DFT results

amorphous-phase Ga$_{2}$O$_{3}$, Ga atom (bonded to 5 O; 3.04 Å from the defect) at an O vacancy (charge +2; the missing O was bonded to 3 Ga; nearest metals Ga at 2.4 Å, Ga at 2.7 Å, Ga at 2.8 Å, Ga at 3.0 Å and Ga at 3.0 Å)
functional: HSE06 on r2SCAN geometries
remark: such values missed their lab check; a learned potential made the glass
nuclear quadrupole coupling constant C_Q of ⁷¹Ga: -18.3 MHz

TaN [P-62m], Cr migration by the interstitial mechanism
functional: RPBE on r2SCAN geometries
remark: not checked against measurements; may not be converged with the cell's size; a lower path may be missing
dissolution energy of Cr at the rate-limiting saddle point (reference: bulk chromium): 8.57 eV

Ga dangling bond back-bonded to three As atoms near the HfO$_{2}$/GaAs(110) interface, 1.0 Å into the GaAs from interface 1, the upper (110) face of GaAs against HfO2, total charge +1, reaction: Ga-H + H on an anion → bare Ga + H2
functional: r²SCAN
remark: one path at one site in one model; the reactants have a lower arrangement; only H's modes are counted; not checked against measurements
change in forward barrier height due to zero-point energy, for hydrogen: -0.143 eV
ZPE correction to E$_{a}$,fwd with D in place of H: -0.101 eV
ZPE correction to the reverse activation energy (H): -0.040 eV
zero-point shift of the backward barrier, ²H: -0.028 eV
zero-point energy contribution to ΔE of reaction, with hydrogen: -0.103 eV
change in reaction energy due to zero-point energy, deuterated: -0.073 eV

amorphous In-Ga-Zn oxide (In:Ga:Zn = 2:3:1), In atom (bonded to 6 O; 3.87 Å from the defect) at an O vacancy with one H 2.9 Å away (charge -1; as H on metal; the missing O was bonded to 1 In and 2 Ga; the metals nearest to the vacant site are Ga at 1.4 Å, Ga at 1.6 Å, In at 2.2 Å, Ga at 2.8 Å and Ga at 3.5 Å)
functional: HSE06 on r2SCAN geometries
remark: such values missed their lab check, which had only other elements; a learned potential made the glass; metals trap two of the electrons, and in HSE06 such forms are almost never as stable as charge +1
¹¹⁵In nuclear quadrupole coupling constant (C_Q): 312 MHz

H adatom on F-precovered, Al-terminated Al$_{3}$Ta(110) (17.2 F/nm²), supercell area of 1.4 nm²
functional: rev-vdW-DF2
remark: the surface itself rearranges; the layer rearranges into a lower form than its reference; the layer has a lower arrangement that the search missed; may include a further rebuilding of the surface; the layer is metastable
Bader net charge Q$_{ads}$: -0.76 e
change in work function due to adsorption: -0.08 eV
highest harmonic vibrational frequency of the adsorbate: 1766 cm-1

amorphous In-Ga-Zn oxide (In:Ga:Zn = 3:1:1), O atom (bonded to 1 In, 1 Ga and 2 Zn; 2.54 Å from the defect) at an O vacancy with one H 3.9 Å away (charge +1; as H on metal; the missing O was bonded to 1 In and 3 Zn; the metals nearest to the vacant site are Zn at 2.0 Å, Zn at 2.1 Å, Zn at 2.4 Å, In at 2.5 Å and In at 3.0 Å)
functional: HSE06 on r2SCAN geometries
remark: such values missed their lab check; a learned potential made the glass
nuclear quadrupole coupling constant C_Q of ¹⁷O: -3.17 MHz

wurtzite gallium(III) nitride [P6$_{3}$mc, no. 186], F in an interstitial position complexed with Cd on the Ga site, charge -1, C1 but nearly Cs symmetry, local vibrational mode: the highest of 8, mostly of atoms other than the defect's F
functional: r²SCAN
fraction of the mode's kinetic energy on one N atom 2.34 Å from the defect F atom: 0.83
kinetic energy distribution (KED) fraction for the F atom in the defect: 0.05

ordered AlSb$_{0.75}$As$_{0.25}$ [P-43m, no. 215], Bi on the Al site, ordered phase of the alloy
functional: HSE
emission FWHM at 300 K for electron capture in charge state +1: 0.18 eV

interstitial O near the interface of amorphous HfO2 on amorphous InGaZnO4, 6.1 Å into the amorphous InGaZnO4 from interface 1, bonded to 1 In + 1 O + 1 Zn at charge 0, bonded to 3 Ga + 1 In at charge -2
functional: HSE
remark: one site in one model
total spin moment in charge state -2: 0.00 μB
d$_{min}$ of the O atom (bond to Ga, q = -2): 1.915 angstrom
atomic charge of O in the intrinsic atomic orbital basis, charge state -2: -0.80 e

rutile titania, Cr on the Ti site, charge -1, spin 3/2, about D2h symmetry, nucleus: Ti with 6 O at 1.89 to 2.00 Å, 2.91 Å from the atom with the most spin, mean of 2 alike
functional: HSE
spin density integrated over the atom's Voronoi cell: 0.008 electrons
spin-up minus spin-down s occupation in the atom's PAW sphere: 0.001 electrons
d-orbital spin population in the atom's PAW sphere: 0.007 electrons

pristine TiN (100) facet, surface Ti atom (bonded to 5 N, and to C of the adsorbate; 0.1 Å above the adsorbate-free surface's top heavy atom; one of 2 alike) beside intact adsorbed C2H2, surface coverage 0.86 nm⁻²
functional: r2SCAN ΔSCF on r2SCAN+rVV10 geometries
remark: its lab check passed, but had no case like this; its calibration, in a metal, may not carry over
E$_{B}$(Ti 2p3/2) (E$_{F}$ = 0, calibrated to one experimental line): 455.02 eV

reaction MoCp(NO)* → Mo(Cp)* + NO* on Mo(111)
functional: harmonic transition-state theory on optB88-vdW//rev-vdW-DF2
remark: the same calculation in rev-vdW-DF2 missed its lab check on barriers; only an estimate, as no saddle converged
200 °C forward rate constant, log10(k/s⁻¹): 9.3
300 °C forward rate constant, log10(k/s⁻¹): 9.8
400 °C forward rate constant, log10(k/s⁻¹): 10.1

w-aluminum nitride, H in an interstitial position complexed with B on the Al site, total spin moment of 0 μB in the +1 charge state and 1 μB in the 0 charge state
functional: HSE
remark: one charge is never the lowest (negative U); such values missed their lab check
ΔE$_{rel}$ at q = +1, initial geometry q = 0: 1.24 eV
S (q = +1, from the q = 0 geometry): 15
effective vibrational energy ħΩ of the charge +1 state along the +1/0 configuration coordinate: 80 meV
ΔE$_{rel}$ at q = 0, initial geometry q = +1: 0.81 eV
S (q = 0, from the q = +1 geometry): 11
effective vibrational energy ħΩ of the charge 0 state along the +1/0 configuration coordinate: 70 meV

amorphous-phase In$_{2}$O$_{3}$, O atom (bonded to 4 In; 3.25 Å from the defect) at an O vacancy holding two H (charge +2; as one H on metal and a hydroxyl; the missing O was bonded to 3 In; nearest metals In at 2.2 Å, In at 2.3 Å, In at 2.4 Å, In at 3.2 Å and In at 3.2 Å)
functional: r²SCAN
remark: not checked against measurements; a learned potential made the glass; without the cell's charged background, about 0.2 eV higher per unit of positive charge; with the core hole its sign may differ
initial-state contribution to the O 1s binding energy shift from the average over O atoms in the defect-free film: -0.03 eV
defect-induced initial-state shift in the O 1s binding energy of the same atom: 0.21 eV

a bilayer of GaSe-type GaInS2 (S-Ga-In-S from the bottom) on GaSe in AbbA CbbC stacking, sites lettered from the bottom, anions in capitals, strained to a common lattice
functional: optB86b-vdW
remark: not checked against measurements
ΔV (top vacuum − bottom vacuum): -360.0 mV
frequency of the shearing vibration between rigid layers: 15.5 cm-1
LB mode frequency (rigid-layer approximation): 25.5 cm-1

H-terminated GaP(001)-(2×2), reaction Si2H6(g) + H* → SiH3* + SiH4(g) (exchange with a surface group; the molecule's Si atom bonds to the surface group's H atom, and the rest of the molecule stays on the surface) at a surface P atom, each dimer capped by a single H, 1.18 nm² supercell
functional: HSE06-D3(BJ)//r2SCAN+rVV10
remark: its k-points omit Γ, so the gap may be too wide
theoretical thin-slab band gap with surface states for the starting surface: 2.46 eV
slab HOMO energy vs. vacuum before reaction: -5.36 eV
slab ε$_{LUMO}$ referenced to the vacuum level (before reaction): -2.90 eV
theoretical gap between the highest occupied and lowest unoccupied levels of the thin slab at the transition state (surface states included): 2.24 eV
theoretical energy gap of the reacted thin slab including surface states once any gaseous product has left: 2.35 eV
highest occupied level of the slab relative to the vacuum level after the reaction and removal of any gaseous product: -5.14 eV

NH$_{2}$/NH-terminated β-Si$_{3}$N$_{4}$(0001) (6.0 NH$_{2}$/nm², 6.0 NH/nm²), etch step (*N)TiF3 + HCl(g) → *NH + TiClF3(g) (HCl breaking the last Ti-N back bond; once the site has reacted with 2 HF; Ti in place of the reacting Si atom; the site also has a dative bond to *NH; the site also has a dative bond to *NH2), cell area 1.50 nm²
functional: r2SCAN+rVV10
remark: the reference surface relaxed to a lower form
equilibrium length of the product's new N-H bond: 1.01 angstrom

monoclinic hafnium dioxide [P2$_{1}$/c, no. 14], Sn on the Hf site complexed with C on the O site, charge -1, spin 1/2, on the O site with 4 Hf at a mean 2.20 Å, about C1 symmetry, nucleus: Hf with 6 O at 2.05 to 2.28 Å and 1 C at 2.31 Å, 2.31 Å from the atom with the most spin
functional: DD-PBE0 on HSE06 geometries
remark: this charge is never the stable one
spin density integrated over the atom's Voronoi cell: 0.073 electrons

CuAl$_{2}$ (copper dialuminide) [I4/mcm, no. 140], random distribution of In on the Al sublattice, 6.2 defects per 100 lattice sites, i.e. 9% of the Al sublattice
functional: GGA-PBEsol
N(E$_{F}$): 0.33 states/(eV atom)

layer of atomic F on the Pd(111) surface, 5.0 at./nm² of F
functional: RPBE on rescaled rev-vdW-DF2 geometries
remark: the same calculation in rev-vdW-DF2 missed its lab check on pure metals
per-F average adsorption energy relative to gaseous HF minus one-half gaseous H$_{2}$, negative if exothermic: 0.77 eV

baddeleyite (zirconium oxide), Y on the Zr site complexed with Nb on the Zr site, charge +1, spin 1/2, about C1 symmetry, nucleus: O with 3 Zr at 2.07 to 2.19 Å, 2.68 Å from the atom with the most spin
functional: PBEsol on HSE06 geometries
a$_{iso}$(¹⁷O): -6.74 MHz
anisotropic ¹⁷O hyperfine coupling constant b (A∥ = a + 2b): -14.2 MHz
¹⁷O quadrupole coupling constant: 1.12 MHz
spin density integrated over the atom's Voronoi cell: 0.092 electrons

shorted metal-ferroelectric-metal structure of Pca2_1 Hf$_{0.5}$Zr$_{0.5}$O$_{2}$(001) with Mo(110) as top and bottom electrodes, 8 cation planes thick, ordered alloy, bcc Mo strained to fit the film, abrupt single-domain model, polarization counted from cubic fluorite, with 1/2 H added for each outermost cation at its top interface, at the bottom electrode
functional: RPBE on r2SCAN+rVV10 geometries
remark: the same calculation in r2SCAN+rVV10 missed its lab check; includes any change in the interface's bonding
Φ$_{n}$(P away from electrode) − Φ$_{n}$(P toward electrode): 0.12 eV

amorphous In-Ga oxide (In:Ga = 3:1), O atom (bonded to 4 In; to 3 In without the defect; 3.65 Å from the defect) at an O vacancy (charge +2; the missing O was bonded to 3 In and 1 Ga; nearest metals In at 2.0 Å, In at 2.0 Å, Ga at 2.2 Å, In at 2.6 Å and Ga at 3.7 Å)
functional: r²SCAN
remark: such values missed their lab check; a learned potential made the glass; the sign means little, as η is near 1
nuclear quadrupole coupling constant C_Q of ¹⁷O: -1.66 MHz
η (EFG): 0.95

tantalum-doped 2H-MoTe$_{2}$ (P63/mmc) at a doping level of 5.4×10²⁰ atoms/cm³ (4.17% Mo-site substitution), bulk layered structure, periodically repeated neutral impurities, r2SCAN+rVV10 lattice of the pure host, spin-orbit coupling not included
functional: TASK on r2SCAN+rVV10 geometries
remark: the same calculation in HSE06 missed its lab check
theoretical carrier-induced bandgap shift at matched hole density (undoped host, uniform neutralising background): 0.003 eV

metal-insulator-metal stack of monoclinic (010) ZrO$_{2}$ with (001) TiN electrodes and an additional oxygen dose of 5.5 × 10¹⁴ atoms/cm², N atom (bonded to 1 C at 1.32 Å and 5 Ti at 2.26 to 2.46 Å; bonded to the added C; in the electrode's outer plane) at interstitial C (1.3 Å outside the electrode's outer plane) in a stack
functional: r²SCAN
remark: one small model of the interface
Bader charge on N in the ground state: -1.62 e

vitreous Y$_{2}$Si$_{2}$O$_{7}$, one H2O molecule, at one cell's bottleneck, in a ring of 3 Y, 3 Si and 6 O atoms, centred 1.95 Å from the nearest atom of the undisturbed glass, closest contact H to O 1.47 Å
functional: r2SCAN on r2SCAN+rVV10 geometries
remark: not checked against measurements; a learned potential made the glass; for the intact gas, which may also react with the glass; a lower path may be missing
activation energy for permeation, from the gas phase to the top of the easiest path through the glass: 1.12 eV
migration barrier from the lowest-energy site to the highest saddle point on the most favorable path through the glass: 2.31 eV

rutile stannic oxide [P4$_{2}$/mnm, no. 136], C on the O site, M$_{tot}$ = 1 μ_B at q = +5, M$_{tot}$ = 0 μ_B at q = +4, metastable state at q = +4
functional: HSE
remark: it has rearranged away from the named sites; one charge is never the lowest (negative U); the same atoms are lower as another defect; an unsure charge correction
(+5/+4) defect level above the top of the valence band: 1.31 eV
(+5/+4) defect level below the bottom of the conduction band: 1.55 eV

amorphous indium-zinc oxide (2:1 In:Zn), In atom (neighbours O at 2.03, 2.08, 2.14 and 2.51 Å; H at 1.78 Å; nearest metal Zn at 2.94 Å; 1.78 Å from the defect) at an O vacancy holding one H (charge +1; as H on metal; the missing O was bonded to 3 In; nearest metals In at 2.0 Å, In at 2.3 Å, In at 3.4 Å, In at 3.6 Å and In at 3.8 Å)
functional: HSE06 ΔSCF on r2SCAN geometries
remark: not checked against measurements; a learned potential made the glass; without the cell's charged background, about 0.2 eV higher per unit of positive charge
In 3d core-level binding energy shift relative to the In average in the defect-free film: 0.34 eV

bixbyite scandium(III) oxide, Ni in an interstitial position
functional: DD-RSH-CAM
remark: a lower state may be missing; less sure for a partly filled d or f shell; a charge may not be stable; the host's gap may be too wide; this method missed its lab check
(+3/+2) defect level above the top of the valence band: 0.39 eV
(+3/+2) defect level below the bottom of the conduction band: 6.89 eV

Zn-substituted 3C-SiC (F-43m) at a doping level of 3.0×10²¹ atoms/cm³ (6.25% of Si lattice positions), periodic charge-neutral doping, pristine r2SCAN lattice constants, SOC not included
functional: TASK on r2SCAN geometries
remark: not checked against measurements; its carriers are neither clearly free nor bound
doping-induced conduction band edge shift (aligned at the host cores): 0.343 eV
CBM spectral weight: 93 %
Zn character of the CBM: 5.1 %
exchange splitting of the conduction band minimum (minority minus majority spin): 0.010 eV

amorphous In-Ga-Zn-O (In:Ga:Zn = 5:1:3), O atom (bonded to 2 In, 1 Ga and 1 Zn; 3.68 Å from the defect) at interstitial H (charge +1; as a hydroxyl; nearest metals Zn at 2.4 Å, Ga at 2.4 Å, In at 2.4 Å, In at 2.5 Å and Zn at 2.6 Å)
functional: LAK on r2SCAN geometries
remark: such values missed their lab check; a learned potential made the glass
nuclear quadrupole coupling constant C_Q of ¹⁷O: 2.14 MHz

amorphous indium-zinc oxide (1:3 In:Zn), O atom (bonded to 2 In and 1 Zn; 2.64 Å from the defect) at an O vacancy holding two H (charge 0; as two H on metals; the missing O was bonded to 3 In and 1 Zn; nearest metals In at 1.7 Å, Zn at 2.3 Å, In at 2.4 Å, In at 2.7 Å and In at 3.6 Å)
functional: LAK on r2SCAN geometries
remark: such values missed their lab check; a learned potential made the glass
nuclear quadrupole coupling constant C_Q of ¹⁷O: -2.84 MHz